| crystal | symmetry | theory | remark | formation energy [eV/atom] |
|---|---|---|---|---|
| In3GaO6 | R3 | r2SCAN | - | -1.87 |
| SnIn2S2Te2 | R3m, #160 | PBEsol | doubtful: it includes the strain energy of another functional's geometry | -0.33 |
| LaYSbC2 | I4mm, #107 | vdW-DF2 | - | 0.11 |
| Y3Mg2Al | P4/mmm | PBEsol | - | -0.22 |
| TaOBr2I | C2/m, #12 | PBEsol | doubtful: it includes the strain energy of another functional's geometry | -1.60 |
| In3Ga5Sb8 | I-4m2, #119 | optB86b-vdW | doubtful: it includes the strain energy of another functional's geometry | -0.07 |
| Ti2WNi | Fm-3m, #225 | LDA | - | -0.21 |
| Y2Zn2Al4SiGe | Amm2 | HSE06 | - | -0.38 |
| magnesium nitride chloride | R-3m, #166 | r2SCAN | - | -1.38 |
| Rb2RuO2Cl4 | I4/mmm, #139 | PBEsol | - | -1.29 |
| Zr4V4Al3Ga | Amm2 | r2SCAN | - | -0.30 |
| In3Ga3S3TeSe2 | P31m, #157 | vdW-DF3-opt1 | - | -0.50 |